DFT results

rev-vdW-DF2 run on Sc₂Si₄O₁₁ in P1̄, #2 finished: me* = 1.24 m₀
DFT (PBEsol) run on Cu2InBTe4 in I-4 (remark: doubtful) finished: me* = 0.38 m₀
HSE06 hybrid DFT run on HgZnCuBSe₄ in I4̄, #82 finished: me* = 0.13 m₀
r2SCAN+D3(BJ) run on SeOI₂ in P2₁/m, #11, on the lattice of SOI2 (remark: doubtful) finished: me* = 0.82 m₀